NbB$_3$ (C2/c) was studied in MACE-MPA-0 (machine-learned potential), where its bulk elastic modulus equals 313 GPa. V$_2$WFe$_4$Ga (Pmmm) was studied in GGA-PBEsol, where its bulk elastic modulus equals 245 GPa.